crystal; case; functional; remark; force constant k of the Sb–As stretch (4 nearest As atoms) [eV/Å²]
cubic boron arsenide; Sb(B), uncharged; HSE06; "rough, as its electronic state depends on the k-points; rough, as an atom is too loosely held to be harmonic; the force constants are rough"; 10.6
InAs (indium arsenide); Sb(In), charge state +2; PBEsol; the host's gap nearly or wholly closes in this functional; 4.9